Computed values

* Ge2Si5As5 (space group P2/m): r2SCAN0 calculated smallest direct band-gap energy E_g,dir 2.57 eV, density 3.74 g/cm3, energy above the convex hull of competing phases 31 meV per atom